Computed values

[ωB97M-V//r2SCAN+rVV10] amorphous SiO2 bearing 4.1 OH per nm², with adsorbed HF, coverage 0.69 per nm², intact (remark: the same calculation in r2SCAN+rVV10 missed its lab check; one small patch, and a learned potential made the glass; the surface is metastable, as it has a lower form): E_slab+ads − E_slab − E_ads,free = -0.65 eV